Simulation summary

r2SCAN predicts that an In atom (bonded to 5 O; 3.91 Å from the defect) at an O vacancy (charge 0; the missing O was bonded to 4 In; nearest metals In at 1.7 Å, In at 2.1 Å, In at 2.5 Å, In at 2.6 Å and Ga at 3.8 Å) in amorphous indium gallium oxide with an atomic In:Ga ratio of 1:1 (remark: not checked against measurements; a learned potential made the glass; includes a lasting rearrangement of the glass; with the core hole its sign may differ) has an initial-state In 1s binding-energy shift (relative to its element's mean in the defect-free film) of -0.04 eV and an initial-state In 1s binding-energy shift (relative to the same atom without the defect) of 0.10 eV.

r2SCAN+rVV10 predicts that the reaction Zr* + F* + CH3OH(g) → Zr(OCH3)* + HF(g) at a top Zr atom (originally bonded to 6 F) on β-phase ZrF$_4$($\bar{1}$11) (1.80 nm² slab cell) (remark: not checked against measurements) has a reaction energy of the ligand's uptake of 0.09 eV.

r2SCAN predicts that an O atom (bonded to 1 In and 2 Ga; 3.90 Å from the defect) at an O vacancy holding one H (charge -1; as H on metal; the missing O was bonded to 2 In and 1 Ga; nearest metals Ga at 1.5 Å, In at 2.0 Å, In at 2.4 Å, Ga at 3.0 Å and Ga at 3.4 Å) in amorphous indium gallium oxide with an atomic In:Ga ratio of 1:2 (remark: such values missed their lab check; a learned potential made the glass; metals trap two of the electrons, and in HSE06 such forms are almost never as stable as charge +1) has a quadrupole coupling C_Q of ¹⁷O of 5.00 MHz and a field-gradient asymmetry η of 0.13.

r2SCAN predicts that an O atom (bonded to 1 In and 2 Ga; 3.40 Å from the defect) at interstitial H (charge +1; as a hydroxyl; nearest metals Ga at 2.5 Å, Zn at 2.5 Å, In at 3.0 Å, Ga at 3.4 Å and In at 3.4 Å) in amorphous In-Ga-Zn oxide (In:Ga:Zn = 1:4:1) (remark: such values missed their lab check; a learned potential made the glass) has a quadrupole coupling C_Q of ¹⁷O of 4.41 MHz and a field-gradient asymmetry η of 0.47.

PBE0-D3(BJ)/SMD//B3LYP-D4 with 12 explicit outer waters gives the loss of H⁺ and H$_2$O from the neutral complex [ReO$_2$(O$_2$)(OH)(H$_2$O)] to form [ReO$_3$(O$_2$)]⁻ in water (ligand, in any protonation state: peroxide) (remark: the same calculation in ωB97M-V/SMD missed its lab check; the method's mean absolute error on like measurements is 2.2 log units; a species may have a lower form; a species often fell apart among outer waters) a pKa at 25 °C of -4.4.

PBEsol on r2SCAN geometries predicts that the intrinsic stacking fault on (111) in a random diamond-cubic Si0.833Ge0.167 alloy (without segregation) (remark: the same calculation in r2SCAN missed its lab check) has a fault energy of 37.8 mJ/m².

binary-encounter-Bethe (BEB) theory on Hartree-Fock orbitals with an ωB97M-V threshold predicts that gaseous V(NMe2)3 (name: tris(dimethylamido)vanadium) (remark: not checked against measurements; Hartree-Fock's electronic state may differ from DFT's) has an electron-impact ionization rate coefficient (Maxwellian electrons, kT = 2 eV) of 1.1e-15 m³/s, an electron-impact ionization rate coefficient (Maxwellian electrons, kT = 3 eV) of 6.5e-15 m³/s, an electron-impact ionization rate coefficient (Maxwellian electrons, kT = 5 eV) of 3.7e-14 m³/s and an electron-impact ionization rate coefficient (Maxwellian electrons, kT = 10 eV) of 1.8e-13 m³/s.

r2SCAN gives a Ga dopant on a Zr site in monoclinic ZrO$_2$ (charge state -1) a distance from Ga to O (the 4th nearest O) of 2.07 Å, a stretching force constant between Ga and O (the 4th nearest O) of 0.2 eV/Å², a distance from Ga to O (the 5th nearest O) of 2.11 Å, a stretching force constant between Ga and O (the 5th nearest O) of -0.3 eV/Å², a distance from Ga to O (the 6th nearest O) of 2.21 Å and a stretching force constant between Ga and O (the 6th nearest O) of -2.1 eV/Å².

r2SCAN+rVV10 predicts that the reaction As (adatom) + Si (top layer) → As (top layer) + Si (adatom) (incorporation of an adatom) on clean Si(001)-2×1 at an in-plane strain of −3.0% (in-plane supercell area 2.22 nm²) (remark: not checked against measurements) has an incorporation energy (negative if favourable) of -0.47 eV.

transition-state theory on RPBE//r2SCAN+rVV10 predicts that the etch step (*Si)2(*SiH)Si(OCH3) + HF(g) → (*Si)2SiF(OCH3) + *SiH2 (HF breaking the Si-Si dimer bond) on H-terminated Si(100)-(2×1) (one H per dimer atom) (A$_{cell}$ = 1.18 nm²) (remark: r2SCAN+rVV10 missed its lab check on barriers) has a log10 of the rate of crossing the barrier in s⁻¹ (from the gas at 1 Torr, per free site, 25 °C) of -19.6, a log10 of the rate of crossing the barrier in s⁻¹ (from the gas at 1 Torr, per free site, 250 °C) of -9.9, a log10 of the rate of crossing the barrier in s⁻¹ (from the gas at 1 Torr, per free site, 600 °C) of -4.6 and a log10 of the rate constant of crossing the barrier in s⁻¹ (from the adsorbed state, 25 °C) of -12.3.

RPBE//rev-vdW-DF2 gives the reaction SiCH3* → CH3* + Si* on Si-terminated ZrSi2(021) (axes c < a < b) (remark: not checked against measurements) a reaction energy (each species adsorbed separately) of 0.02 eV.

r2SCAN predicts that interstitial B in monoclinic HfO2 (P21/c) (net spin 0 μB at charge +1 and 1 μB at charge 0) (remark: one charge is never the lowest (negative U); from an extrapolated curve; such barriers missed their lab check, and real ones can be far lower) has a classical capture barrier from the configuration-coordinate curves (electron capture at charge +1) of 0.09 eV and a Marcus capture barrier (electron capture at charge +1) of 0.11 eV.

ωB97M-V//ωB97X-D3(BJ) gives the gas-phase dissociation AlMe2(OH2)⁻ (in loosely held pieces) → AlMe(OH2) + CH3⁻ (remark: not checked against measurements) a dissociation energy at 0 K of 2.80 eV.

r2SCAN+rVV10 predicts that perovskite SrHfO3 ((110) film at 0% biaxial strain, space group P-1) (remark: not checked against measurements) has a computed band gap of 4.77 eV.

ωB97M-V//PBE0-D3(BJ) predicts that the gas-phase reaction RhCp(CO)(thf) → RhCp(CO) + THF (thf: tetrahydrofuran) (remark: not checked against measurements; a ground state's spin is unsure) has a bond dissociation enthalpy at 298 K of 92.9 kJ/mol, a Gibbs energy of reaction at 298 K and 1 bar of 43 kJ/mol, a Gibbs energy of reaction at 500 K and 1 bar of 7 kJ/mol and a Gibbs energy of reaction at 700 K and 1 bar of -29 kJ/mol.

HSE06 ΔSCF on r2SCAN geometries predicts that an O atom (neighbours Zn at 1.85 Å (which has 3 O), Ga at 1.90 Å (5 O), Ga at 1.95 Å (4 O); 3.53 Å from the defect) at an O vacancy (charge 0; the missing O was bonded to 1 In, 1 Ga and 1 Zn; nearest metals Ga at 1.5 Å, In at 1.9 Å, Zn at 3.0 Å, Zn at 3.4 Å and Zn at 3.7 Å) in amorphous InGaZnO4 of low density (5.24 g/cm³) (remark: not checked against measurements; a learned potential made the glass) has a core-level O 1s binding-energy shift (relative to its element's mean in the defect-free film) of 0.57 eV.

r2SCAN+rVV10 predicts that Ruddlesden-Popper-type Sr$_4$Ti$_3$O$_{10}$ with 1 La and 1 Al substituting for Sr and Ti, respectively, per 2 formula units (lowest-energy config. found, stress σ = 0, s.g. C2) (remark: not checked against measurements) has a share of O in the valence band edge of 0.97 and a share of Ti in the conduction band edge of 0.95.

r2SCAN predicts that an O vacancy near the interface of amorphous ZrO2 on amorphous Al2O3 (1.8 Å into the amorphous ZrO2 from interface 1, at a site bonded to 4 Zr) (remark: one site in one model; the glass itself may hold the carrier; the same calculation in HSE06 missed its lab check) has a transition level above valence band of amorphous ZrO2 (+1/0) of 3.79 eV.

HSE06 (relaxed in HSE06) + transition-state theory with r2SCAN prefactors gives an O vacancy in amorphous In-Ga-Zn oxide (In:Ga:Zn = 1:3:6) (154-atom sample no. 3) (remark: a learned potential made the glass; not checked against measurements) a log10 of the defect's diffusivity in cm²/s (at 100 °C, Fermi level at the conduction band minimum, with trapping at charge 0) of -24.6, a log10 of the defect's diffusivity in cm²/s (at 200 °C, Fermi level at the conduction band minimum, with trapping at charge 0) of -19.2, a log10 of the defect's diffusivity in cm²/s (at 300 °C, Fermi level at the conduction band minimum, with trapping at charge 0) of -15.7 and a log10 of the defect's diffusivity in cm²/s (at 400 °C, Fermi level at the conduction band minimum, with trapping at charge 0) of -13.3.

PBEsol gives a supported Ir_3 cluster on bare IrO$_2$(110) (lowest-lying isomer found, unreacted with the support) (remark: the same calculation in r2SCAN+rVV10 missed its lab check; may include a change of the surface itself; the thin slab distorts) a binding energy per atom against isolated adatoms (positive if bound) of 1.41 eV and an energy to detach one atom as an isolated adatom of 1.90 eV.

RPBE ΔSCF on r2SCAN+rVV10 geometries gives a surface Mo atom (bonded to 2 O and 10 Mo, and to S of the adsorbate; 1.1 Å below the adsorbate-free surface's top heavy atom) beside reacted HexSH (split into C6H13S (on Mo) and H (on Mo)) on Mo(110)-(2×1) with 0.5 ML of O in threefold hollow sites (coverage = 0.89/nm2) (remark: its lab check passed, but had no case like this; other products may be lower) a core-level Mo 3d5/2 binding energy (from the Fermi level, calibrated to one measured line) of 228.28 eV and a core-level Mo 3d5/2 binding-energy shift (relative to the substrate's own line) of 0.39 eV.

PBEsol on HSE06 geometries predicts that a vacancy of N in Si2N2O (Cmc21) (charge -2, spin 1/2, about C1 symmetry, nucleus: Si with 1 O at 1.69 Å, 2 N at 1.77 to 1.80 Å and 1 Si at 2.37 Å, 2.37 Å from the atom with the most spin) has a net spin on the atom (in its Voronoi cell) of 0.167 electrons.

PBEsol gives (In, Y)-codoped w-AlN with In on 16.7% and Y on 16.7% of cation sites (no applied stress, one SQS realization with cell contents Al$_{32}$In$_8$Y$_8$N$_{48}$) (remark: not checked against measurements) a lattice constant a of 3.293 Å and a lattice constant c of 5.209 Å.

rev-vdW-DF2 on r2SCAN+rVV10 geometries gives Ir single atom on pristine 1T-phase ZrS$_2$ monolayer, free-standing (remark: not checked against measurements; may not be converged) a barrier to pass through the sheet from where it lands of 1.81 eV.